Simulation summary

amorphous InGaZnO4 with a low mass density of 5.53 g cm⁻³, Zn atom (bonded to 4 O; 2.45 Å from the defect) at an O vacancy holding two H (charge +2; as one H on metal and a hydroxyl; the missing O was bonded to 2 In and 1 Zn; nearest metals In at 2.1 Å, In at 2.1 Å, Zn at 2.6 Å, Zn at 3.6 Å and Zn at 3.6 Å); DFT-r2SCAN (remark: such values missed their lab check; a learned potential made the glass; the sign means little, as η is near 1); ⁶⁷Zn quadrupolar coupling constant C_Q -20.4 MHz; electric field gradient asymmetry parameter 0.94